| crystal | space group | case | functional | remark | ionisation energy [eV] |
|---|---|---|---|---|---|
| NaSrAs | F-43m | (110) surface, 15.1 Å film | rVV10 | - | 3.77 |
| Ga2 S1 Si1 | I-42d, No. 122 | (110) facet, thickness t = 5.9 Å | r2SCAN meta-GGA | - | 5.26 |
| H1 Na1 Sb2 Sr3 | Immm, No. 71 | (100) facet, thickness t = 4.7 Å | DFT (PBEsol) | - | 2.57 |
| orthorhombic YbCoO3 | - | (100) facet, thickness t = 10.8 Å | HSE06 hybrid DFT | 4f levels left out | 6.89 |